Compound & Space group & System & Functional & Remark & Result \\
\hline
MgHgSeTe & R3m, rhombohedral & - & SevenNet-0 (machine-learned potential) & - & lowest optical phonon at the zone centre (negative if imaginary) 41.59 cm⁻¹ \\
GeSiO4 & C2, monoclinic & ε_biax = +1.5% in the (001) plane, all other strains zero & HSE06@PBE & - & theoretical smallest direct gap 6.066 eV \\
KCdSb & P4/nmm, tetragonal & - & DFT (LDA) & without LO-TO splitting & highest zone-center phonon frequency 156 cm-1 \\
thallium monoiodide & - & free-standing 2D crystal, in-plane strain: +1.5%, biaxial & DFT-PBEsol & - & ionization energy 5.3 eV \\
FeCoNi & Imm2, orthorhombic & -2% axial strain in the [100] direction & MACE-MPA-0 (machine-learned potential) & - & volume 11 Å³/atom \\
Cd2NbVO7 & Ima2, orthorhombic & - & PBE+U & - & net magnetic moment 0.0 μB/atom \\
Y6ScGaN8 & C2/m, monoclinic & - & RPBE & - & mean electron effective mass 0.21 m_e \\
AlTaO4 & P-6m2 & - & PBE+D3(BJ) & doubtful & density of states within about 0.4 eV of the Fermi level 0.682 states/eV per atom \\